Computed values

At the r2SCAN+rVV10 with HSE06 band edges level, F_S in silicon disulfide (SiS2) [No. 14] (at (0.25, 0.14, 0.49) on a 4e lattice site) shows a transition level above valence band (+1/0) of 2.12 eV, a transition level below conduction band (+1/0) of 1.96 eV, a transition level above valence band (0/-1) of 2.55 eV and a transition level below conduction band (0/-1) of 1.53 eV. At the DD-RSH-CAM level, H_i in TiMg6O8 [No. 225] shows a transition level above valence band (+1/0) of 5.19 eV and a transition level below conduction band (+1/0) of 2.57 eV. According to r2SCAN, the (331) surface of dimagnesium carbide (Mg2C) [No. 225] (Mg-terminated, with C beneath) has an empty surface states below conduction bottom of 0.12 eV and a tensile surface stress averaged over directions of 1.7 N/m. At the r2SCAN level, a small hole polaron in HfRu2Si [No. 225] (remark: no self-trapped carrier was found) shows a trapping energy of 0.00 eV. At the r2SCAN with HSE06 band edges level, Ga_In in GaInO3 [No. 148] shows an emission width at 300 K (electron capture at charge +1) of 0.68 eV. At the r2SCAN+rVV10 level, a random mixed crystal of Ti0.367Zr0.633S3 [No. 11] shows a mixing energy of 8.4 meV/atom, an interaction parameter of 0.144 eV per shared site, a density of 3.53 g/cm³ and a volume above Vegard's law of 0.5 %. At the PBE0 level, the (Y_Ge + H_i) complex in quartz-type germania (remark: the host may rearrange around Y_Ge–H_i(+2)) shows a transition level above valence band (+2/+1) of 1.14 eV. At the r2SCAN level, Zn2Mg5(20-1) [No. 15] (MgZn-terminated, with Mg beneath) shows a work function of 3.73 eV. According to r2SCAN, Ru2TaSc(001) [No. 123] (terminated by half a plane of Sc, with Ru beneath) has a tensile surface stress averaged over directions of 4.0 N/m. According to r2SCAN+U, MnGe2F6(010) [No. 14] (Ge-terminated, with F, F and F beneath) has a tensile surface stress averaged over directions of 0.0 N/m. At the r2SCAN with HSE06 band edges level, H_i in 3R β-copper thiocyanate [No. 160] (in the growth regime where the defect forms most readily) shows a formation energy with Fermi level at valence band top (charge +1) of 1.26 eV, a formation energy with Fermi level at valence band top (charge 0) of 1.41 eV and a formation energy with Fermi level at valence band top (charge -1) of 2.52 eV. At the r2SCAN level, the (001) surface of Ba11In6O3 [I4/mcm] (ending in half a plane of Ba over Ba3In6) shows a work function of 2.26 eV.